{"compound": "alpha-arsenic triselenide", "system": "tin atom occupying an arsenic lattice site (Sn_{As}), Wyckoff position 4e, coordinated by 3 Se at 2.42 Å on average", "method": "DD-RSH-CAM", "remark": "a charge may not be stable; this method missed its lab check on levels", "PL FWHM (300 K, electron capture, initial charge 0) [eV]": 0.34}
{"compound": "indium gallium zinc oxide (ZnInGaO4)", "space_group": "R3m", "system": "potassium atom occupying an indium lattice site (K_{In})", "method": "HSE", "remark": "may be too deep", "PL FWHM (300 K, electron capture, initial charge -1) [eV]": 0.60}
{"compound": "anatase TiO2", "space_group": "I41/amd", "system": "interstitial Cr", "method": "DD-RSH-CAM", "remark": "a lower state may be missing; this method missed its lab check on levels", "PL FWHM (300 K, electron capture, initial charge +4) [eV]": 0.86}
{"compound": "aluminum nitride (AlN)", "system": "chromium atom occupying an aluminum lattice site (Cr_{Al})", "method": "HSE", "remark": "this method missed its lab check on levels", "PL FWHM (300 K, electron capture, initial charge +1) [eV]": 0.71}
{"compound": "tetragonal barium titanate", "system": "boron atom occupying a barium lattice site (B_{Ba})", "method": "DD-RSH-CAM", "remark": "the perfect host is probably unstable at 0 K; this method missed its lab check on levels", "full width at half maximum of the emission band at 300 K for hole capture at charge 0 [eV]": 0.77}
{"compound": "ordered Ge0.25Si0.75", "space_group": "P-4m2", "system": "chromium atom occupying a germanium lattice site (Cr_{Ge}), atomically ordered alloy", "method": "HSE", "remark": "this method missed its lab check on levels", "full width at half maximum of the emission band at 300 K for hole capture at charge -1 [eV]": 0.21}
{"compound": "ordered In0.75Al0.25As", "space_group": "P-43m", "system": "iron atom occupying an indium lattice site (Fe_{In}), atomically ordered alloy", "method": "DD-RSH-CAM", "remark": "this method missed its lab check on levels", "PL FWHM (300 K, electron capture, initial charge 0) [eV]": 0.22}
{"compound": "HfO2", "space_group": "Pca21", "system": "Ce on Hf's site", "method": "HSE", "remark": "not checked against measurements", "full width at half maximum of the emission band at 300 K for hole capture at charge -1 [eV]": 0.68}
{"compound": "diamond cubic Si", "space_group": "Fd-3m", "system": "Co on Si's site", "method": "HSE", "remark": "this method missed its lab check on levels", "full width at half maximum of the emission band at 300 K for hole capture at charge -1 [eV]": 0.22}
{"compound": "ferroelectric LiTaO3", "space_group": "R3c", "system": "interstitial W", "method": "DD-RSH-CAM", "remark": "a lower state may be missing; an unsure finite-size correction; the guest may have taken a host atom's site; this method missed its lab check on levels", "full width at half maximum of the emission band at 300 K for hole capture at charge +5 [eV]": 0.81}
{"compound": "B-tantalum pentoxide", "system": "hafnium atom occupying a tantalum lattice site (Hf_{Ta})", "method": "DD-RSH-CAM", "remark": "this method missed its lab check on levels", "PL FWHM (300 K, electron capture, initial charge 0) [eV]": 0.80}
{"compound": "zinc-blende GaAs", "space_group": "F-43m", "system": "O on As's site", "method": "DD-RSH-CAM", "remark": "a charge may not be stable; this method missed its lab check on levels", "full width at half maximum of the emission band at 300 K for hole capture at charge 0 [eV]": 0.35}